Relaxed structures from a DFT study of these cases:
- the reaction GaCl3* + N2H4(g) → GaCl3(N2H4)* at a top Ga atom (originally bonded to 3 O) on bare β-Ga2O3(010)
- the reaction GaCl3(N2H4)* + 3 H* (on O) → Ga vacancy holding 3 H + GaCl3(N2H4)(g) at a top Ga atom (originally bonded to 3 O) on bare β-Ga2O3(010)
- the reaction Ga* + 3 HCl(g) + N2H4(g) → Ga vacancy holding 3 H + GaCl3(N2H4)(g) at a top Ga atom (originally bonded to 3 O) on bare β-Ga2O3(010)
- the etch reaction 1/2 Ga2O3(s) + 3 HCl(g) + N2H4(g) → GaCl3(N2H4)(g) + 1.5 H2O(g) of bulk Ga2O3 (C2/m)
- a top Ga atom (originally bonded to 3 O) carrying 3 Cl (the surface has 3 H on its O atoms) on bare β-Ga2O3(010)
- a top Ga atom (originally bonded to 3 O) carrying 3 Cl and 1 N2H4 (the surface has 3 H on its O atoms) on bare β-Ga2O3(010)

They can include metastable forms and reference structures, such as a clean host or a free molecule. Learned potentials proposed many of the starting structures, and made any amorphous part.

A molecule (3 Cl, 1 Ga, 4 H and 2 N atoms), relaxed in r2SCAN+rVV10:
10
pbc="F F F"
Ga -0.972 0.252 0.891
Cl -1.515 -1.831 0.871
Cl -0.528 1.142 2.785
Cl -1.976 1.473 -0.571
N 0.854 0.117 -0.007
N 0.83 -0.471 -1.345
H 1.292 1.03 -0.098
H 1.5 -0.443 0.546
H 0.36 -1.366 -1.217
H 0.154 0.096 -1.855
